Computed values

With DD-PBE0 on HSE06 geometries, we obtain for C on O's site next to La on Al's site in α-Al2O3 [R-3c] (charge -1, spin 1/2, about C1 symmetry, nucleus: Al with 5 O at 1.88 to 2.06 Å and 1 C at 1.89 Å, 1.89 Å from the atom with the most spin) a ²⁷Al C_Q of -16.0 MHz and a net spin within the atom's Voronoi cell of 0.011 electrons.
With DD-PBE0 on HSE06 geometries, we obtain for Zn on Al's site next to a vacancy of Al in wurtzite AlN [P63mc] (charge 0, spin 1, about Cs symmetry, nucleus: Al with 4 N at 1.87 to 1.88 Å, 5.11 Å from the atom with the most spin, mean of 2 alike) (remark: the ground state is unsure; may be spin-contaminated) a ²⁷Al C_Q of 3.03 MHz and a net spin within the atom's Voronoi cell of 0.001 electrons.